Calculated properties

2L CdI2 with parallel AbC BcA stacking (sites lettered from the bottom, anions in capitals) was studied in optB86b-vdW (remark: not checked against measurements; sensitive to the choice of valence shells), where its energy relative to AbC AbC stacking equals 4.19 meV per unit cell and its interlayer spacing between the facing atomic planes equals 3.442 Å.
Within r2SCAN+rVV10, a ZrSSe-on-HfSe2 heterobilayer at a fractional upper-layer shift of 1/6 of the long unit-cell diagonal from the AbC CaB registry, ZrSSe ordered S-Zr-Se bottom to top (sites lettered from the bottom, anions in capitals, strained to a common lattice, AbC AbC is at 1/3) (remark: not checked against measurements) is found to have an energy relative to AbC AbC stacking of 50.02 meV per unit cell, an interlayer spacing between the facing atomic planes of 3.406 Å and an electrostatic potential step (vacuum above minus below) of -97.9 mV.
a bilayer of PtSSe (S-Pt-Se from the bottom) in AbC CaB stacking (sites lettered from the bottom, anions in capitals) was studied in rev-vdW-DF2 (remark: not checked against measurements; sensitive to the choice of valence shells), where its energy relative to AbC AbC stacking equals 134.36 meV per unit cell and its interlayer spacing between the facing atomic planes equals 3.642 Å.
Within rev-vdW-DF2, SnSe2 under SnSSe (Se-Sn-S from the bottom), AbC CaB-stacked bilayer (sites lettered from the bottom, anions in capitals, strained to a common lattice) (remark: not checked against measurements; sensitive to the choice of valence shells) is found to have an energy relative to AbC AbC stacking of 93.16 meV per unit cell and an interlayer spacing between the facing atomic planes of 3.747 Å.
a parallel bilayer of CdI2-type ZnBr2 on HfSe2 with its upper layer shifted 1/6 of the cell's long diagonal from AbC CaB stacking (sites lettered from the bottom, anions in capitals, strained to a common lattice, AbC AbC is at 1/3) was studied in r2SCAN+rVV10 (remark: not checked against measurements), where its energy relative to AbC AbC stacking equals 40.64 meV per unit cell, its interlayer spacing between the facing atomic planes equals 3.556 Å and its electrostatic potential step (vacuum above minus below) equals 93.9 mV.
Within HSE06-D3(BJ) on r2SCAN+rVV10 geometries, a parallel bilayer of CdI2-type ZnBr2 on ZrS2 in AbC CaB stacking (sites lettered from the bottom, anions in capitals, strained to a common lattice) (remark: not checked against measurements; sensitive to the layer spacing, which this method didn't relax) is found to have an energy relative to AbC AbC stacking of 87.33 meV per unit cell.